Calculated properties

| Formula | Space group | Method | Superconducting temperature by anisotropic Eliashberg theory in r2SCAN [K] |
|---|---|---|---|
| Zr6NbN7 | R-3, no. 148 | anisotropic Eliashberg theory in r2SCAN | 16.6 |